monoclinic HfO2 (space group P21/c), Ti_Hf–N_i pair, total magnetic moment 0 μB for q = +1 and 1 μB for q = 0, metastable configuration at q = 0 by HSE06 (remark: one charge is never the lowest (negative U)) => offset ΔQ of the potential energy curve minima for charge states +1 and 0 1.67 amu^½ Å, maximum displacement of any atom between the q = +1 and q = 0 geometries 0.13 Å